DFT results

According to scalar-relativistic r2SCAN, an isolated pair of neutral S and Y atoms (lowest electronic state found, the interaction energy over the bare nuclei's repulsion) (remark: not checked against measurements) has a Coulomb screening factor for atoms 1.1 Å apart of 0.00945, a Coulomb screening factor for atoms 1.2 Å apart of 0.00671, a Coulomb screening factor for atoms 1.3 Å apart of 0.00475, a Coulomb screening factor for atoms 1.4 Å apart of 0.00326, a Coulomb screening factor for atoms 1.5 Å apart of 0.00205 and a Coulomb screening factor for atoms 1.6 Å apart of 0.00108.